- Ca2Cu3AlGe4 (space group P-4m2), neutral O interstitial, 30-atom cell: DFT-PBEsol D(E) averaged from about 0.4 eV below to about 0.4 eV above EF 0.293 states/eV per atom
- monoclinic Sn3Pd5Cu3 (space group Cm): DFT (LDA) (remark: doubtful: it includes the strain energy of another functional's geometry) mixing enthalpy with respect to C2/m Pd8Sn3 and C2/m Cu8Sn3 -44.08 meV/atom
- tetragonal Ta4TiC4 (space group I4/m): PET-OMat-S (machine-learned potential) elastic constant C44 120.0 GPa, highest phonon frequency at q = 0 for the cell used in the calculation 726.2 cm-1, Poisson's ratio νH in the Hill approximation 0.253, polycrystalline P-wave velocity 5.993 km/s, vt (polycrystal) 3.445 km/s, elastic Debye temperature θD 494.5 K
- monoclinic Ti3Se4(010) surface (space group C2/m), 8.7 Å film: DFT-HSE06 WF 4.47 eV